formula & space group & case & theory & unit cell dimension a [Å] & b [Å] & c [Å] & D_calc [g cm⁻³] & mean nearest-neighbour distance [Å] & shortest Zn nearest-neighbour distance [Å] \\
\hline
orthorhombic Al1 Ga2 Y6 Zn3 & Immm, orthorhombic & +1.2% uniaxial strain along [001] & r2SCAN & 5.045 & 7.115 & 15.34 & 5.406 & 3.075 & 3.061 \\